Formula	Space group	System	Method	Remark	Result
In2GaTe3 (indium gallium telluride)	P-3m1	neutral Te-on-Ga antisite defect (Te_Ga), 24 atoms per supercell, pure elements as reference	LAK	doubtful: it includes the strain energy of another functional's geometry	E_f 1.16 eV
Zr8Cu intermetallic	I4/mmm	(001) facet, film 4.2 angstroms in thickness	DFT-PBEsol	-	D(E) averaged from about 0.2 eV below to about 0.2 eV above EF 1.105 states/eV per atom